Within HSE06 ΔSCF on r2SCAN+rVV10 geometries, an N atom (in a molecule with no bond to the surface; bonded to N and C; accepting an H bond from O) of intact adsorbed benzotriazole on (101) surface of α-cristobalite SiO2 with a single-silanol density of 4.9 nm⁻² (coverage 0.61 per nm²) (remark: its lab check passed, but had no case like this) is found to have a binding energy Eb of the nitrogen 1s level with respect to the vacuum level of the surface without adsorbates (calibrated to one measured line) of 405.59 eV.
A C atom (in C3H9Si; bonded to 3 H and Si; one of 3 alike) of the adsorbed product of the step O-H* + SiMe3(NMe2) → O-SiMe3* + HNMe2 on InGaZnO4 (amorphous, 6.9 surface OH per nm²) (coverage 0.86 per nm²) was studied in r2SCAN+rVV10 (remark: one small patch, and a learned potential made the glass; the surface is metastable, as it has a lower form; the product may have lower forms), where its interatomic distance between bonded C and H atoms equals 1.09 Å, its interatomic distance between bonded C and Si atoms equals 1.87 Å and its height above the topmost non-hydrogen atom of the adsorbate-free surface equals 1.3 Å.